With r2SCAN+rVV10, we obtain for (dimethylamino)trimethylsilane adsorbed on amorphous SiO₂ functionalized with 4.1 Si-CH₃ groups per square nanometer (surface cell area 1.45 nm²) (remark: one patch of a glass that a learned potential made; the slab may have a lower form) a change in the cell's dipole moment on adsorption (positive if its positive end points outward) of -0.04 e Å, a zero-point correction to the adsorption energy of 0.03 eV and a harmonic entropy of adsorption (250 °C, 1 bar) of -174 J/(mol K). Calculations on benzaldehyde adsorbed on amorphous HfO2 with 6.7 OH per nm² (1.19 nm² cell) with r2SCAN+rVV10 (remark: one patch of a glass that a learned potential made) yield a change in the cell's dipole moment on adsorption (positive if its positive end points outward) of 0.31 e Å, a zero-point correction to the adsorption energy of 0.06 eV and a harmonic entropy of adsorption (250 °C, 1 bar) of -189 J/(mol K). Calculations on H2 adsorbed on amorphous TiO2 with 4.1 OH per nm², carrying the product of O-H* + MoOF4 → O-MoOF3* + HF (1.46 nm² cell) with r2SCAN+rVV10 (remark: one patch of a glass that a learned potential made; the reference surface relaxed to a lower form) yield a change in the cell's dipole moment on adsorption (positive if its positive end points outward) of 0.05 e Å, a zero-point correction to the adsorption energy of 0.09 eV and a harmonic entropy of adsorption (250 °C, 1 bar) of -92 J/(mol K). Calculations on Mo(C6H6)2 adsorbed on model native oxide of Cu: Cu₂O(100), bridging OH coverage 5.6 per nm² (surface cell area 1.43 nm²) with r2SCAN+rVV10 yield a change in the cell's dipole moment on adsorption (positive if its positive end points outward) of 0.44 e Å, a zero-point correction to the adsorption energy of 0.02 eV and a harmonic entropy of adsorption (250 °C, 1 bar) of -165 J/(mol K). With r2SCAN+rVV10, we obtain for H2O adsorbed on a full inhibitor layer of bis(dimethylamino)dimethylsilane (bound by SiMe2(NMe2)2 → SiC6H17N2* + ½ H2; 2.0 per nm²) on clean (110) surface of molybdenum (surface cell area 1.54 nm²) (remark: includes a rearrangement of the surface) a change in the cell's dipole moment on adsorption (positive if its positive end points outward) of 0.13 e Å, a change in work function on adsorption of -0.15 eV, a zero-point correction to the adsorption energy of 0.09 eV and a harmonic entropy of adsorption (250 °C, 1 bar) of -167 J/(mol K). With r2SCAN+rVV10, we obtain for aniline adsorbed on clean (0001) surface of ruthenium (surface cell area 1.01 nm²) a change in the cell's dipole moment on adsorption (positive if its positive end points outward) of 0.85 e Å, a change in work function on adsorption of -1.56 eV, a zero-point correction to the adsorption energy of -0.03 eV and a harmonic entropy of adsorption (250 °C, 1 bar) of -208 J/(mol K). Calculations on bis(ethylcyclopentadienyl)ruthenium adsorbed on pristine amorphous Al₂O₃ (surface cell area 1.11 nm²) with r2SCAN+rVV10 (remark: includes a rearrangement of the surface; one patch of a glass that a learned potential made) yield a change in the cell's dipole moment on adsorption (positive if its positive end points outward) of 1.30 e Å, a zero-point correction to the adsorption energy of 0.05 eV and a harmonic entropy of adsorption (250 °C, 1 bar) of -201 J/(mol K). Calculations on methanesulfonic acid adsorbed on clean (100) surface of TiN (surface cell area 1.16 nm²) with r2SCAN+rVV10 yield a change in the cell's dipole moment on adsorption (positive if its positive end points outward) of 0.20 e Å, a change in work function on adsorption of -0.32 eV, a zero-point correction to the adsorption energy of 0.01 eV and a harmonic entropy of adsorption (250 °C, 1 bar) of -171 J/(mol K). With r2SCAN+rVV10, we obtain for aniline adsorbed on clean (0001) surface of cobalt (surface cell area 0.84 nm²) a change in the cell's dipole moment on adsorption (positive if its positive end points outward) of 0.87 e Å, a change in work function on adsorption of -1.87 eV, a zero-point correction to the adsorption energy of -0.05 eV and a harmonic entropy of adsorption (250 °C, 1 bar) of -203 J/(mol K). Calculations on tricarbonyl(trimethylenemethane)ruthenium adsorbed on H-terminated Si₀.₅Ge₀.₅(100)-(2×1) (one H per dimer atom) (surface cell area 1.22 nm²) with r2SCAN+rVV10 (remark: one random arrangement of the alloy) yield a change in the cell's dipole moment on adsorption (positive if its positive end points outward) of -0.07 e Å, a zero-point correction to the adsorption energy of 0.01 eV and a harmonic entropy of adsorption (250 °C, 1 bar) of -170 J/(mol K). Calculations on butanethiol adsorbed on clean (111) surface of platinum (surface cell area 1.07 nm²) with r2SCAN+rVV10 (remark: its electronic state is in doubt) yield a change in the cell's dipole moment on adsorption (positive if its positive end points outward) of 0.73 e Å, a change in work function on adsorption of -1.24 eV, a zero-point correction to the adsorption energy of 0.01 eV and a harmonic entropy of adsorption (250 °C, 1 bar) of -188 J/(mol K). Calculations on GeCl4 adsorbed on clean p(2×2)-reconstructed Ge(100) surface with asymmetric dimers (surface cell area 1.28 nm²) with r2SCAN+rVV10 yield a change in the cell's dipole moment on adsorption (positive if its positive end points outward) of 0.14 e Å, a zero-point correction to the adsorption energy of 0.01 eV and a harmonic entropy of adsorption (250 °C, 1 bar) of -148 J/(mol K). Calculations on bis(ethylcyclopentadienyl)ruthenium adsorbed on bare WC(0001), ending in W (surface cell area 0.88 nm²) with r2SCAN+rVV10 (remark: crowded by its periodic images; the adsorbed molecule has a nearly broken bond) yield a change in the cell's dipole moment on adsorption (positive if its positive end points outward) of 0.89 e Å, a change in work function on adsorption of -1.84 eV, a zero-point correction to the adsorption energy of -0.28 eV and a harmonic entropy of adsorption (250 °C, 1 bar) of -210 J/(mol K). Calculations on SnCl4 adsorbed on clean p(2×2)-reconstructed Si(100) surface with asymmetric dimers (surface cell area 1.18 nm²) with r2SCAN+rVV10 (remark: a lower, reacted state exists) yield a change in the cell's dipole moment on adsorption (positive if its positive end points outward) of 0.11 e Å, a zero-point correction to the adsorption energy of 0.00 eV and a harmonic entropy of adsorption (250 °C, 1 bar) of -147 J/(mol K). With r2SCAN+rVV10, we obtain for H2O adsorbed on a full inhibitor layer of acetic acid (bound by AcOH + OH* → C2H3O2* + H2O; 4.5 per nm²) on hydroxylated m-ZrO₂(-111) slab carrying 4.5 bridging OH per nm² (surface cell area 1.33 nm²) a change in the cell's dipole moment on adsorption (positive if its positive end points outward) of 0.06 e Å, a zero-point correction to the adsorption energy of 0.12 eV and a harmonic entropy of adsorption (250 °C, 1 bar) of -151 J/(mol K). Calculations on H2 adsorbed on a full inhibitor layer of bis(dimethylamino)dimethylsilane (bound by SiMe2(NMe2)2 → SiC4H12N* + C2H6N*; 1.3 per nm²) on bare W(110) (1.48 nm² cell) with r2SCAN+rVV10 yield a change in the cell's dipole moment on adsorption (positive if its positive end points outward) of 0.00 e Å, a change in work function on adsorption of 0.00 eV, a zero-point correction to the adsorption energy of 0.03 eV and a harmonic entropy of adsorption (250 °C, 1 bar) of -51 J/(mol K).